Q: What does PBEsol on HSE06 geometries give for the Sb_N defect in hexagonal gallium nitride (charge +2, spin 1, about C1 symmetry, nucleus: Ga with 3 N at 1.89 to 1.90 Å and 1 Sb at 2.51 Å, 2.51 Å from the atom with the most spin) (remark: the ground state is unsure)?
A: The nuclear quadrupole coupling constant (NQCC) of gallium-69 is 53.8 MHz and the spin-up minus spin-down electron count in the atom's Voronoi cell is 0.094 electrons.

Q: What does DD-PBE0 on HSE06 geometries give for N on O's site in β-Ga2O3 (space group C2/m) (charge 0, spin 1/2, on the O site with 3 Ga at a mean 1.87 Å, about Cs symmetry, nucleus: Ga with 5 O at 1.95 to 2.11 Å and 1 N at 1.96 Å, 1.96 Å from the atom with the most spin)?
A: The nuclear quadrupole coupling constant (NQCC) of gallium-69 is -23.5 MHz and the spin-up minus spin-down electron count in the atom's Voronoi cell is -0.004 electrons.